First-principles data

With PBEsol, we obtain for ErNiAl [P-62m] a mean atomic volume of 17.2 Å³ per atom.
With r2SCAN, we obtain for a neutral Cd vacancy (site 1 of 4) in Cd4SnS4Se [R3m] (30-atom cell) a D(E) averaged from about 0.4 eV below to about 0.4 eV above EF of 0.148 states/eV per atom.
Calculations on a (100)-oriented surface of plutonium ditelluride [P4/nmm] (thickness t = 10.9 Å) with PET-OMat-S (machine-learned potential) yield a surface formation energy of 0.49 J/m^2.
Calculations on a (001) thin film of ZrMnGe (thickness ≈ 14 Å, indices referred to the ordered cell, Hf substituted for the outermost Zr) with r2SCAN (remark: doubtful) yield a work function φ of 3.33 eV.
With rVV10, we obtain for WMo2S5Te [Cm] a bulk elastic modulus of 52 GPa.
With HISS, we obtain for a (100)-oriented surface of Nb2MnSi2 [P4/mbm] (thickness t = 12.6 Å) (remark: not the ground state) a work function φ of 3.80 eV.
Calculations on Al5N4P [I-4m2] with r2SCAN yield an a-axis lattice constant of 3.254 Å and a lattice parameter c of 22.69 Å.
Calculations on a (110)-oriented surface of Pd3Te2 [Cmcm] (thickness t = 14.8 Å) with HSE06 yield a D(E) averaged from about 0.2 eV below to about 0.2 eV above EF of 0.439 states/eV per atom.
Calculations on a neutral interstitial F atom (F_i) in RuWO5 [Pmma] (28 atoms/cell) with MS0 yield a D(E) averaged from about 0.4 eV below to about 0.4 eV above EF of 0.182 states/eV per atom.
With PBEsol, we obtain for a (0001)-oriented surface of Au2Sb [P63/mmc] (thickness t = 4.3 Å) a work function φ of 4.79 eV.
Calculations on Ti4CuAg5 [Amm2] with r2SCAN yield a density of 7.928 g/cm^3, an average distance from each atom to its closest neighbor of 2.777 Å, an a-axis lattice constant of 4.758 Å, a length of lattice vector b of 4.758 Å, a lattice parameter c of 14.70 Å and a mean Cu–neighbor distance (14 nearest neighbors) of 2.958 Å.
With LDA, we obtain for VMn [Pm-3m] a D(E) averaged from about 0.4 eV below to about 0.4 eV above EF of 0.535 states/eV per atom.